First-principles data

| Compound | Space group | System | Theory | Result | observed |
|---|---|---|---|---|---|
| tetragonal silver zinc niobium selenide AgZnNbSe4 | P-42m, #111 | - | r²SCAN+rVV10 | calculated density 4.94 g/cm^3; energy relative to the most stable decomposition products 236 meV/atom; cohesive energy 3.68 eV per atom | - |
| hexagonal barium calcium antimonide BaCaSb | P-62m, #189 | - | HSE06 | computed VBM–CBM gap 0.00 eV | - |
| K2ZnSiO4 | I-4 | - | r²SCANh | V/N 14.3 Å^3/atom | - |
| monoclinic CoSiO3 (cobalt(II) metasilicate) | P2_1, #4 | - | r²SCAN+U | calculated density 3.40 g/cm^3; energy relative to the most stable decomposition products 22 meV/atom | CoSiO3 (orthopyroxene, Pbca): density = 4.222 g/cm³ |
| Mn6Fe3InGa2 | Imm2 | - | r2SCAN | E_f -0.05 eV per atom | - |
| tetragonal scandium nickel antimonide Sc7Ni6Sb7 | I-4m2, #119 | - | PBE | E_f -0.89 eV per atom | - |
| rhombohedral manganese technetium oxide MnTcO3 | R32, #155 | - | HSE06 | computed VBM–CBM gap 2.56 eV | - |
| U2Cu3Al | P63/mmc | - | r2SCAN | calculated density 11.56 g/cm^3; energy relative to the most stable decomposition products 77 meV/atom; cohesive energy 4.43 eV per atom; DOS(EF) 0.99 per eV per atom | density = 12.19 g/cm³ (MgZn2 type, pycnometry) |
| tetragonal thallium indium aluminum fluoride TlIn2AlF6 | I4/mmm, #139 | - | r2SCAN | E_f -2.59 eV per atom | - |
| CdCN2 | P63/mmc | - | r²SCAN+rVV10 | E_f -0.04 eV per atom | - |
| cubic iron aluminum germanide Fe2AlGe | Fm-3m, #225 | - | r2SCAN | V/N 11.7 Å^3/atom | - |
| monoclinic Rb2Ti2O5 (rubidium dititanate) | C2/m, #12 | - | r²SCAN+rVV10 | calculated density 3.92 g/cm^3; cohesive energy 5.81 eV per atom | - |
| rhombohedral LaAl(BO3)2 | R-3, #148 | - | HSE06 | computed direct band gap 7.19 eV; calculated density 4.47 g/cm^3; energy relative to the most stable decomposition products 18 meV/atom | - |
| tetragonal cesium silver palladium chloride Cs2AgPdCl5 | P4/mmm, #123 | - | r2SCAN | computed VBM–CBM gap 0.81 eV | - |
| trigonal hafnium oxide Hf2O | P-3m1, #164 | - | HSE06 | calculated density 13.46 g/cm^3 | - |
| cubic iridium niobium antimonide Ir2NbSb | Fm-3m, #225 | - | r²SCAN+rVV10 | magnetic moment 0.00 Bohr magnetons per atom | - |
| orthorhombic lanthanum platinum arsenide LaPtAs2 | Pnma, #62 | - | r2SCAN | calculated density 8.99 g/cm^3; energy relative to the most stable decomposition products 237 meV/atom; cohesive energy 4.83 eV per atom; DOS(EF) 0.82 per eV per atom | - |
| monoclinic NbOCl2 (niobium oxydichloride) | P2_1/c, #14 | - | r²SCAN+rVV10 | calculated density 3.71 g/cm^3; energy relative to the most stable decomposition products -36 meV/atom; cohesive energy 5.19 eV per atom | - |
| triclinic Tl2AgBSe4 | P-1, #2 | - | r²SCAN+rVV10 | calculated density 6.62 g/cm^3; energy relative to the most stable decomposition products 45 meV/atom; cohesive energy 3.37 eV per atom | - |
| monoclinic MgP2O4F4 | C2, #5 | non-spin-polarized | r²SCAN+U | E_f -2.82 eV per atom | - |
| orthorhombic tantalum platinum boride TaPtB | Cmcm, #63 | - | PBE | V/N 12.8 Å^3/atom | - |
| triclinic NiMn(OH)6 | P1, #1 | - | r²SCAN+U+rVV10 | maximum atomic magnetic moment μ_max 2.72 μB; μ_0M_s 0.60 T; energy advantage of parallel spin alignment over the best alternative arrangement 2 meV per magnetic atom | - |
| monoclinic TcRhGeAs | P2_1/m, #11 | - | PBEsol | calculated density 9.64 g/cm^3; DOS(EF) 0.51 per eV per atom | - |
| tetragonal Mn-Pt-Ga compound Mn6Pt9Ga4 | P-4m2, #115 | - | r2SCAN | calculated density 13.62 g/cm^3; energy relative to the most stable decomposition products 45 meV/atom; cohesive energy 4.99 eV per atom; DOS(EF) 0.21 per eV per atom | - |